{"compound": "RhPd₃Sb₂ (rhodium palladium antimonide)", "space_group": "Ibam, orthorhombic", "method": "DFT-r2SCAN", "resistivity times mean free path along worst axis [×10⁻¹⁶ Ω m²]": 35.1}
{"compound": "Cu₂Au₆In intermetallic", "space_group": "C2/m, monoclinic", "method": "DFT-r2SCAN", "resistivity times mean free path along worst axis [×10⁻¹⁶ Ω m²]": 12.7}
{"compound": "Pt₃Zn₄ intermetallic", "space_group": "R3̄m, rhombohedral", "method": "DFT-r2SCAN", "resistivity times mean free path along worst axis [×10⁻¹⁶ Ω m²]": 13.3}
{"compound": "AgGa₂Se₄ (silver gallium selenide)", "space_group": "P4̄2m, tetragonal", "method": "r2SCAN+rVV10", "resistivity times mean free path along worst axis [×10⁻¹⁶ Ω m²]": 102}
{"compound": "MoPd₅Au₂ intermetallic", "space_group": "I4/mmm, tetragonal", "method": "DFT-r2SCAN", "resistivity times mean free path along worst axis [×10⁻¹⁶ Ω m²]": 23.9}
{"compound": "Ca₃Pd₂Zn₂As₄ (calcium palladium zinc arsenide)", "space_group": "P3̄m1, trigonal", "method": "DFT-r2SCAN", "resistivity times mean free path along worst axis [×10⁻¹⁶ Ω m²]": 515}
{"compound": "Sc2CoAuC", "space_group": "P4/mmm", "method": "DFT-r2SCAN", "resistivity times mean free path along worst axis [×10⁻¹⁶ Ω m²]": 19.7}
{"compound": "ScPd4Zn3", "space_group": "R-3m", "method": "DFT-r2SCAN", "resistivity times mean free path along worst axis [×10⁻¹⁶ Ω m²]": 12.4}
{"compound": "Sr₃MgRh₃ intermetallic", "space_group": "Cmcm, orthorhombic", "method": "DFT-r2SCAN", "resistivity times mean free path along worst axis [×10⁻¹⁶ Ω m²]": 52.3}
{"compound": "TaPd₅Ag₂ intermetallic", "space_group": "I4/mmm, tetragonal", "method": "DFT-r2SCAN", "resistivity times mean free path along worst axis [×10⁻¹⁶ Ω m²]": 24.0}
{"compound": "La2AlSn8", "space_group": "P4/mmm", "method": "DFT-r2SCAN", "resistivity times mean free path along worst axis [×10⁻¹⁶ Ω m²]": 18.1}
{"compound": "MnNi2Ga2", "space_group": "P-3m1", "method": "DFT-r2SCAN", "resistivity times mean free path along worst axis [×10⁻¹⁶ Ω m²]": 10.7, "spin polarisation of current [%]": 34}
{"compound": "Sc₈Ge₃PS₄", "space_group": "R3̄m, rhombohedral", "method": "DFT-r2SCAN", "resistivity times mean free path along worst axis [×10⁻¹⁶ Ω m²]": 33.0}
{"compound": "YSc2Rh9", "space_group": "R-3m", "method": "DFT-r2SCAN", "resistivity times mean free path along worst axis [×10⁻¹⁶ Ω m²]": 13.1}
{"compound": "Cr₂Ni₉Cu intermetallic", "space_group": "P4/mmm, tetragonal", "method": "DFT-r2SCAN", "resistivity times mean free path along worst axis [×10⁻¹⁶ Ω m²]": 20.0, "spin polarisation of current [%]": -5}
{"compound": "CoRh₅Ir₆ intermetallic", "space_group": "Immm, orthorhombic", "method": "DFT-r2SCAN", "resistivity times mean free path along worst axis [×10⁻¹⁶ Ω m²]": 8.85}